First-principles data

Task: estimate the evGW0@r2SCAN result for Rb2In3 (space group I4/mmm).
Answer: theoretical electronic band gap 0.50 eV